{"compound": "gaseous Ta(CF3)F4", "system": "name: tetrafluoro(trifluoromethyl)tantalum", "method": "binary-encounter-Bethe (BEB) theory on Hartree-Fock orbitals with an ωB97M-V threshold", "remark": "not checked against measurements; Hartree-Fock's electronic state may differ from DFT's", "electron-impact TICS at 15 eV [Å²]": 0.159, "electron-impact TICS at 20 eV [Å²]": 0.631, "electron-impact TICS at 30 eV [Å²]": 3.70, "electron-impact TICS at 50 eV [Å²]": 7.57, "electron-impact TICS at 70 eV [Å²]": 9.47, "electron-impact TICS at 100 eV [Å²]": 10.6}
{"compound": "gaseous WF5Cl", "system": "name: chloropentafluorotungsten", "method": "binary-encounter-Bethe (BEB) theory on Hartree-Fock orbitals with an ωB97M-V threshold", "remark": "not checked against measurements; Hartree-Fock's electronic state may differ from DFT's", "electron-impact TICS at 15 eV [Å²]": 0.318, "electron-impact TICS at 20 eV [Å²]": 1.33, "electron-impact TICS at 30 eV [Å²]": 4.49, "electron-impact TICS at 50 eV [Å²]": 8.07, "electron-impact TICS at 70 eV [Å²]": 9.57, "electron-impact TICS at 100 eV [Å²]": 10.3}
{"compound": "gaseous MoO2Cl2", "system": "name: dichlorodioxomolybdenum", "method": "binary-encounter-Bethe (BEB) theory on Hartree-Fock orbitals with an ωB97M-V threshold", "remark": "not checked against measurements; Hartree-Fock's electronic state may differ from DFT's", "electron-impact TICS at 15 eV [Å²]": 0.544, "electron-impact TICS at 20 eV [Å²]": 2.87, "electron-impact TICS at 30 eV [Å²]": 6.63, "electron-impact TICS at 50 eV [Å²]": 10.1, "electron-impact TICS at 70 eV [Å²]": 11.1, "electron-impact TICS at 100 eV [Å²]": 11.2}
{"compound": "gaseous O2", "system": "name: oxygen", "method": "binary-encounter-Bethe (BEB) theory on Hartree-Fock orbitals with an ωB97M-V threshold", "remark": "not checked against measurements; its ionization threshold is unsure", "electron-impact TICS at 15 eV [Å²]": 0.0934, "electron-impact TICS at 20 eV [Å²]": 0.430, "electron-impact TICS at 30 eV [Å²]": 1.19, "electron-impact TICS at 50 eV [Å²]": 2.10, "electron-impact TICS at 70 eV [Å²]": 2.49, "electron-impact TICS at 100 eV [Å²]": 2.66}
{"compound": "gaseous GeF2Cl2", "system": "name: dichlorodifluorogermane", "method": "binary-encounter-Bethe (BEB) theory on Hartree-Fock orbitals with an ωB97M-V threshold", "remark": "not checked against measurements", "electron-impact TICS at 15 eV [Å²]": 0.366, "electron-impact TICS at 20 eV [Å²]": 2.13, "electron-impact TICS at 30 eV [Å²]": 5.35, "electron-impact TICS at 50 eV [Å²]": 8.42, "electron-impact TICS at 70 eV [Å²]": 9.38, "electron-impact TICS at 100 eV [Å²]": 9.48}
{"compound": "gaseous BCl(OH)2", "system": "name: chlorodihydroxyborane", "method": "binary-encounter-Bethe (BEB) theory on Hartree-Fock orbitals with an ωB97M-V threshold", "remark": "not checked against measurements", "electron-impact TICS at 15 eV [Å²]": 0.479, "electron-impact TICS at 20 eV [Å²]": 1.91, "electron-impact TICS at 30 eV [Å²]": 4.41, "electron-impact TICS at 50 eV [Å²]": 6.80, "electron-impact TICS at 70 eV [Å²]": 7.54, "electron-impact TICS at 100 eV [Å²]": 7.61}
{"compound": "gaseous SbOF3", "system": "name: trifluorooxoantimony", "method": "binary-encounter-Bethe (BEB) theory on Hartree-Fock orbitals with an ωB97M-V threshold", "remark": "not checked against measurements", "electron-impact TICS at 15 eV [Å²]": 0.336, "electron-impact TICS at 20 eV [Å²]": 1.10, "electron-impact TICS at 30 eV [Å²]": 3.30, "electron-impact TICS at 50 eV [Å²]": 5.71, "electron-impact TICS at 70 eV [Å²]": 6.73, "electron-impact TICS at 100 eV [Å²]": 7.16}
{"compound": "gaseous SnF3(OH)", "system": "name: trifluoro(hydroxo)tin", "method": "binary-encounter-Bethe (BEB) theory on Hartree-Fock orbitals with an ωB97M-V threshold", "remark": "not checked against measurements", "electron-impact TICS at 15 eV [Å²]": 0.0856, "electron-impact TICS at 20 eV [Å²]": 0.774, "electron-impact TICS at 30 eV [Å²]": 3.04, "electron-impact TICS at 50 eV [Å²]": 5.50, "electron-impact TICS at 70 eV [Å²]": 6.56, "electron-impact TICS at 100 eV [Å²]": 7.04}